Computed values

* H-transfer step from adsorbed SiH2F2 to the Ir(111) surface, SiH2F2* → SiHF2* + H*: harmonic transition-state theory on r²SCAN+rVV10//rev-vdW-DF2 (remark: the same calculation in rev-vdW-DF2 missed its lab check on barriers; it probably has a faster way to split; no saddle, as the path falls straight to the products; a reactant or product has no intact minimum) lg(k_rev/s⁻¹) at 300 °C, site-normalised, unit coverages 8.1
* pristine (010) facet of Pnma NiSi (smallest lattice constant b), Pt atom (in C8H13Pt; bonded to 7 C, and to Si of the surface) of reacted Pt(MeCp)Me3 (split into C8H13Pt (on Si) and CH3 (on Si)), surface concentration Γ = 0.89 nm⁻²: PBEsol ΔSCF on r²SCAN+rVV10 geometries (remark: not checked against measurements; the thin slab distorts; the surface is metastable, as it has a lower form; other products may be lower; less sure for a transition metal in a compound) core-level Pt 4f7/2 binding-energy shift (relative to Pt bonded to 8 C in gaseous Pt(MeCp)Me3, after adding the adsorbate-free surface's work function) -0.98 eV
* one Ru atom on free-standing pristine monolayer 1H-MoS2, at 4% biaxial tension, at its deepest site: r²SCAN+rVV10 atom-to-midplane distance of the sheet 1.31 Å, Bader charge of Ru 0.22 e, atomic moment of ruthenium by Hirshfeld analysis 0.00 μB, net spin moment 0 μB, nearest-neighbour Ru–Mo distance 2.15 Å, nearest-neighbour Ru–S distance 2.26 Å
* amorphous gallium zinc oxide (5:1 Ga:Zn) with one O replaced by N, on a threefold-coordinated O site with Ga (1.84, 1.86 Å) and Zn (2.03 Å) neighbors in the pristine host: HSE06 (relaxed in HSE06) (remark: a learned potential made the glass; not checked against measurements, and a related check on crystals missed; one site in one model) effective U of the defect 0.11 eV
* La-doped layered hexagonal Al0.67Sc0.33N (4.17% of cation sites, layers held flat), zero stress, one Al30Sc16La2N48 special quasirandom structure (SQS): GGA-PBEsol (remark: not checked against measurements) energy difference from the wurtzite phase, E − E_wurtzite 91.0 meV per formula unit
* α-cristobalite SiO2(101) terminated by 4.9 non-geminal single silanol groups per nm², reaction O-BCl2* + NH3 → O-BCl(NH2)* + HCl (co-reactant's ligand exchange; following O-H* + BCl3 → O-BCl2* + HCl; the grafted B is bonded to one O of the surface), surface cell area 1.63 nm²: HSE06-D3(BJ)//r²SCAN+rVV10 (remark: not checked against measurements) adsorption energy of the reactant before it reacts (negative values mean binding) -1.59 eV, ΔE_rxn from the separated reactants to the separated products, at the most favourable site found -0.48 eV
* amorphous In-Ga-Zn oxide (In:Ga:Zn = 3:2:1), In atom (bonded to 6 O; 2.94 Å from the defect) at an O vacancy holding two H (charge +2; as one H on metal and a hydroxyl; the missing O was bonded to 2 In, 1 Ga and 1 Zn; nearest metals Ga at 1.9 Å, Zn at 2.4 Å, In at 2.7 Å, In at 3.0 Å and In at 3.7 Å): r²SCAN (remark: such values missed their lab check, which had only other elements; a learned potential made the glass) ¹¹⁵In NMR quadrupolar coupling parameter C_Q 173 MHz, quadrupole asymmetry parameter η 0.21
* c-silicon, defect pair of substitutional Ge and substitutional Bi (Ge_Si–Bi_Si), charge +1, atom: Bi with 3 Si at 2.62 Å and 1 Ge at 2.66 Å, part of the defect: HSE06 ΔSCF on r²SCAN geometries (remark: such values missed their lab check, which had only other elements; one k-point can split like atoms by about 0.3 eV; the frozen core may make Bi's shifts too large) ΔEB(Bi 4f) relative to Bi_Si (q = +1) -0.04 eV
* amorphous In-Ga-Zn-O (In:Ga:Zn = 10:1:1), O atom (bonded to 3 In and 1 Zn; 3.12 Å from the defect) at an O vacancy holding two H (charge 0; as two H on metals; the missing O was bonded to 2 In, 1 Ga and 1 Zn; nearest metals Ga at 2.2 Å, Zn at 2.2 Å, In at 2.2 Å, In at 2.3 Å and In at 3.6 Å): r²SCAN (remark: such values missed their lab check; a learned potential made the glass) NQCC C_Q for ¹⁷O -1.23 MHz, quadrupole asymmetry parameter η 0.80
* the reaction CH2CHCH2* → CH2CCH2* + H* on Al-terminated θ-CuAl2(001): harmonic transition-state theory on rev-vdW-DF2 (remark: this method missed its lab check on barriers) log10 of the forward rate coefficient in s⁻¹ at 200 °C 0.3, log10 of the forward rate coefficient in s⁻¹ at 300 °C 2.6, log10 of the forward rate coefficient in s⁻¹ at 400 °C 4.2, lg(k_rev/s⁻¹) at 300 °C, site-normalised, unit coverages 4.5
* BO adsorbed on Co/Si-terminated CoSi(100): r²SCAN+rVV10//rev-vdW-DF2 (remark: the same calculation in rev-vdW-DF2 missed its lab check; the slab's lower magnetic state isn't used) formation energy E_f with respect to gaseous BH3, H2O and H2 -1.80 eV
* bare Mo(110), MoCl5 adsorbed on a full inhibitor layer of p-toluidine (bound by toluidine → C7H8N* + ½ H2; 2.0 per nm²), less one molecule per cell,, 1.54 nm² cell, gas at 10 Pa: transition-state theory on optB88-vdW//r²SCAN+rVV10 (remark: not checked against measurements; with estimated vibrations) common logarithm of the fraction of sites occupied by the intact molecule at equilibrium at 400 °C, disregarding reactions 0.0